Calculated properties

Crystal	Space group	System	Functional	ΔEf [eV/atom]	lab value
K2TeSe2	No. 44	-	DFT (r2SCAN)	-0.95	-
PbFCl-type BaHCl	-	-	DFT (r2SCAN)	-1.86	-
BaAu3Ge	No. 99	-	DFT (r2SCAN)	-0.56	-
Rb2KScF6	I4/m	-	DFT (r2SCAN)	-3.57	-
CaPdSb	No. 62	-	DFT-PBE	-0.93	-
KLaO2	No. 129	-	r2SCAN+rVV10	-2.75	-
CsSc5Te8	No. 12	no spin	r2SCAN+rVV10	-1.49	-
Pd2Se2S	No. 36	-	r2SCAN+rVV10	-0.24	-
LiTi3N4	I4/mmm	-	DFT (r2SCAN)	-1.71	-
LuAlB2O6	No. 15	-	PBE0	-3.01	-
BaPbCl4	No. 141	-	DFT (r2SCAN)	-2.16	-
Y2CuGa3	No. 156	-	DFT (r2SCAN)	-0.68	-
Ba2GaSi3	P3m1	-	DFT (r2SCAN)	-0.49	-
rock-salt YBi	Fm-3m	-	DFT (r2SCAN)	-1.13	formation enthalpy -44 kcal/mol (NaCl type)
MnFe2B4	No. 71	-	DFT (r2SCAN)	-0.27	-
CuAsP	No. 14	-	DFT (r2SCAN)	-0.08	-
Mg2Ru2Al	No. 139	-	DFT (r2SCAN)	-0.24	-
CsTiOF3	No. 157	-	DFT (r2SCAN)	-3.44	-
KCuAu2S2	No. 11	-	DFT-PBEsol	-0.42	-
TlZrTe3	No. 59	-	r2SCAN+rVV10	-0.69	-
LiMg2In2	No. 166	no spin	DFT (r2SCAN)	-0.11	-
IrBr3	No. 12	-	r2SCAN+rVV10	-0.39	formation enthalpy -177.8 kJ/mol (298.15 K)
Sc2Ni2Sn	No. 127	-	DFT (r2SCAN)	-0.59	-
Li3YF6	No. 146	-	DFT (r2SCAN)	-3.61	-